Q: What does rev-vdW-DF2 give for the In_Co defect 0.2 Å beneath the Al/Co-terminated (110) surface of CoAl (relaxed In position: off-site)?
A: The height of In above the clean surface's top atoms is 1.04 Å, the displacement of In from the lattice site is 1.24 Å, the distance from In to the nearest Al is 2.79 Å, the distance from In to the nearest Co is 2.99 Å, the Bader charge of In is -0.17 e and the largest displacement of a host atom is 0.16 Å.

Task: estimate the rev-vdW-DF2 result for the In_Al point defect in the uppermost plane of the Al-terminated (110) facet of γ-TiAl (reference cell for Miller indices: 4 atoms).
Answer: height of In above the clean surface's top atoms 0.27 Å, displacement of In from the lattice site 0.27 Å, distance from In to the nearest Al 2.87 Å, distance from In to the nearest Ti 2.95 Å, Bader charge of In -0.55 e and largest displacement of a host atom 0.05 Å

Q: What does rev-vdW-DF2 give for a single In-for-Al substitution in the terminating Al plane of Al$_3$Ti(110)?
A: The height of In above the clean surface's top atoms is 0.29 Å, the displacement of In from the lattice site is 0.29 Å, the distance from In to the nearest Al is 2.78 Å, the distance from In to the nearest Ti is 2.99 Å, the Bader charge of In is -0.56 e and the largest displacement of a host atom is 0.06 Å.

Q: What does rev-vdW-DF2 give for the In_Sc defect 2.6 Å beneath the Al/Sc-terminated (111) surface of Al$_3$Sc (relaxed In position: off-site)?
A: The height of In above the clean surface's top atoms is -1.77 Å, the displacement of In from the lattice site is 0.81 Å, the distance from In to the nearest Al is 2.86 Å, the Bader charge of In is -0.42 e and the largest displacement of a host atom is 0.51 Å.